According to r2SCAN+rVV10, In(C5H7O2)3 at the bare Cu(111) surface (coverage 0.67 per nm², intact) (remark: partly dissociated, with a bond stretched by over 18%; at best metastable, as a reacted form is lower in r2SCAN+rVV10) has a shortest In-Cu bond length between adsorbate and surface of 2.65 angstrom, a shortest C-Cu bond length between adsorbate and surface of 2.41 angstrom, a shortest O-Cu bond length between adsorbate and surface of 2.05 angstrom, a largest Δd(In-O) on adsorption of 1.204 angstrom, a largest C-C bond length change upon adsorption of 0.030 angstrom and a largest Δd(C-O) on adsorption of 0.019 angstrom.